Simulation summary

Ca_{Sc} in LiSc2RuO6 [P21/c] (1/8 substitution) was studied in PBEsol+DMFT (remark: not the ground state), where its largest paramagnetic-state d-shell local moment at long times equals 2.166 μ_B and its largest instantaneous d-shell moment m_inst equals 2.542 μ_B.